Simulation summary

stannite-type SnHgCu2Te4, Fe_Cu, 1/8 substitution
functional: r2SCAN meta-GGA
remark: doubtful: the moment doesn't fit the electron count, so bands are partly filled on this k-mesh
net spin moment of the cell: 3.37 μB
largest spin moment on one atom: 3.150 μB

Ti3Se2S3Te (space group P1)
functional: rev-vdW-DF2
energy of formation: -1.24 eV per atom

In2S3 (space group Cm), 2D sheet, 3-layer-thick film
functional: r²SCAN+D3(BJ)
remark: doubtful
ionization potential: 6.85 eV

AlGaCu2Te4 (space group I-42m), Zn_Cu, 1/8 substitution
functional: SCAN+rVV10
remark: doubtful: it includes the strain energy of another functional's geometry
substitution energy: 0.04 eV

In4N3As (space group P3m1), (11-20) surface, 3.7 Å film
functional: N12
calculated band gap: 1.40 eV

MoTi2Mg (space group P4/mmm)
functional: DFT (PBEsol)
elastic Debye temperature: 340.1 K

Sc4FeCo3 (space group I4/mmm), (100) surface, 4.3 Å film
functional: DFT (PBEsol)
net moment: 0.33 μB per atom

NiTi4Ge3 (space group I4/mcm)
functional: r2SCAN meta-GGA
remark: doubtful
volume: 15.0 Å³ per atom

Ti3Ir2Pt, (101) film, about 11 Å thick ({301} on the underlying tetragonal axes), with Rh for the outermost Ir
functional: DFT (PBEsol)
density of states within about 0.2 eV of the Fermi level: 1.018 states/eV per atom

NiSrSi2 (space group R-3m), (10-10) surface, 4.5-Å-thick slab
functional: r²SCAN+rVV10
surface energy: 1.31 J/m²

BaS (space group P63/mmc)
functional: HSE06 hybrid DFT
lattice constant a: 4.394 Å
lattice constant c: 7.730 Å
density: 4.352 g/cm³
mean distance to the nearest neighbour: 3.189 Å
mean distance from Ba to its 6 nearest neighbours: 3.189 Å
experiment: BaS (cubic, Fm-3m): density 4.3 g/cm³ (293 K)

CaO (space group P63/mmc), (10-11) surface, 8.3-Å-thick slab
functional: DFT-LDA
electron affinity: 3.30 eV
experiment: CaO (Fm-3m): electron affinity 1 eV

Mo2TaSe6 (space group Cm)
functional: rev-vdW-DF2
density of states within about 0.4 eV of the Fermi level: 0.386 states/eV per atom

Rb2TaF2Br4 (space group C2/m), (110) surface, 5.9 Å film
functional: HSE06 hybrid DFT
remark: doubtful: it includes the strain energy of another functional's geometry
surface energy: 0.04 J/m²

Pt7ZrGe2 (space group I4/mmm), (100) surface, 8.0-Å-thick slab
functional: mBEEF
remark: doubtful: it includes the strain energy of another functional's geometry
surface energy: 1.85 J/m²

chalcopyrite AlCuS2, B_Al, 25% B-doped
functional: HSE06 hybrid DFT
lattice constant a: 5.252 Å
lattice constant c: 10.12 Å
mean distance from the doped site to its 4 nearest neighbours: 1.961 Å
change in volume per atom: -6.007 %